First-principles data

## a-Zr–Si–Al–Hf–O (14.2 at.% Zr, 9 at.% Si, 8 at.% Al, 3.5 at.% Hf and 65.3 at.% O)
r2SCAN+rVV10 results
remark: a learned potential made the glass
dens.: 4.557 g/cm3
Young's modulus of elasticity: 110.874 GPa
mean cation coordination number: 5.298
average bond length d_avg: 1.967 Å
ΔE_form: -3.352 eV atom⁻¹

## NiCuP metallic glass (atomic ratio Ni:Cu:P = 51:30:19)
DFT (r2SCAN) results
remark: a learned potential made the glass
dens.: 8.125 g/cm3
average coordination number: 11.73
average bond length d_avg: 2.485 Å
ΔE_form: -0.199 eV atom⁻¹

## Co8CrNb metallic glass
DFT (r2SCAN) results
remark: a learned potential made the glass
dens.: 8.647 g/cm3
average coordination number: 12.54
average bond length d_avg: 2.572 Å
ΔE_form: 0.163 eV atom⁻¹

## a-Al–Y–Si–O (26.8 at.% Al, 9.9 at.% Y, 2.8 at.% Si and 60.6 at.% O)
r2SCAN+rVV10 results
remark: a learned potential made the glass
dens.: 3.672 g/cm3
Young's modulus of elasticity: 134.704 GPa
mean cation coordination number: 4.948
average bond length d_avg: 1.956 Å
ΔE_form: -3.385 eV atom⁻¹

## a-Al–Mg–O–N (26.2 at.% Al, 23.2 at.% Mg, 26.8 at.% O and 23.8 at.% N)
r2SCAN+rVV10 results
remark: a learned potential made the glass
dens.: 2.916 g/cm3
Young's modulus of elasticity: 156.033 GPa
mean cation coordination number: 4.234
average bond length d_avg: 1.953 Å
ΔE_form: -2.114 eV atom⁻¹

## amorphous Ta56Sc44 oxide
r2SCAN+rVV10 results
remark: a learned potential made the glass
mass density ρm: 6.56 g/cm3

## amorphous Ge37Si18Se45
r2SCAN+rVV10 results
remark: a learned potential made the glass
mass density ρm: 4.21 g/cm3

## a-Si–Mg–Y–O (21.4 at.% Si, 15.5 at.% Mg, 1.9 at.% Y and 61.2 at.% O)
r2SCAN+rVV10 results
remark: a learned potential made the glass
dens.: 2.858 g/cm3
Young's modulus of elasticity: 91.437 GPa
mean cation coordination number: 4.408
average bond length d_avg: 1.847 Å
ΔE_form: -3.027 eV atom⁻¹